DFT results

Mg6In12Ga in R-3 / r2SCAN / average volume per atom: 24 A^3/atom
FeRh12Ir3 in P4/mmm / r2SCAN / average volume per atom: 14 A^3/atom
Ba₃Fe₂NpO₉ in P-3m1 / r²SCAN+U / average volume per atom: 14 A^3/atom
Cs₂TlBiO₄ in I-4 / r2SCAN / average volume per atom: 24 A^3/atom
HfTi₂Bi in P4/mmm / r2SCAN / average volume per atom: 20 A^3/atom
Ta4GaGe in P4/mcc / r2SCAN / average volume per atom: 17 A^3/atom
Na3Pb2USe6 in C2/m / r²SCAN+rVV10 / average volume per atom: 27 A^3/atom
C₂₇H₂₀Br₂O₃ in P1 / r²SCAN+rVV10 / average volume per atom: 10 A^3/atom
Ba2Au3InAl4 in P-4m2 / r2SCAN / average volume per atom: 23 A^3/atom
CaNiGeN in P4/nmm / r2SCAN / average volume per atom: 15 A^3/atom
Li₂PbBeO₄ in I-4 / r2SCAN / average volume per atom: 11 A^3/atom
CeNiSb₂ in P2₁/m / r2SCAN / average volume per atom: 24 A^3/atom